Calculated properties

With mBEEF, we obtain for a neutral native lanthanum interstitial in ordered LaAu2In0.5Ga1.5 (P-4m2) (30 atoms per supercell) a density of states within about 0.4 eV of the Fermi level of 0.447 states/eV per atom.
Calculations on an yttrium-on-bismuth substitution in anti-ThCr2Si2-type La2BiO2 (1/5 substitution) with hybrid DFT (HSE06) yield a density of states within about 0.4 eV of the Fermi level of 0.142 states/eV per atom.
With r2SCAN+D3(BJ), we obtain for an antimony-on-osmium substitution in cubic BaOsO3 (1/7 substitution) a density of states within about 0.4 eV of the Fermi level of 0.276 states/eV per atom, a spin polarisation near the Fermi level of -17.23 %, a net spin moment of the cell of 12.55 μB and a largest spin moment on one atom of 1.131 μB.
With hybrid DFT (HSE06), we obtain for a silicon-on-carbon substitution (next to 1 Al) in Y5Al3C4 (P4/mbm) (1/16 substitution) a density of states within about 0.4 eV of the Fermi level of 0.230 states/eV per atom.
With DFT-PBEsol, we obtain for a neutral germanium vacancy defect (next to 5 Ge, 2 Mo and 3 Ti) in TiMo2Ge6 (C222) (36 atoms per supercell) a density of states within about 0.4 eV of the Fermi level of 0.428 states/eV per atom.
With DFT (r2SCAN), we obtain for In2AlSb3 (Cmc21) a density of states within about 0.4 eV of the Fermi level of 0.303 states/eV per atom.
Calculations on a neutral palladium vacancy defect in BaPd2Ga (Pmmn) (32 atoms per supercell) with hybrid DFT (HSE06) yield a density of states within about 0.4 eV of the Fermi level of 0.335 states/eV per atom.
With r2SCAN+SOC, we obtain for a neutral native phosphorus interstitial in Sr4PtPd5P6 (Immm) (32 atoms per supercell) a density of states within about 0.4 eV of the Fermi level of 0.323 states/eV per atom.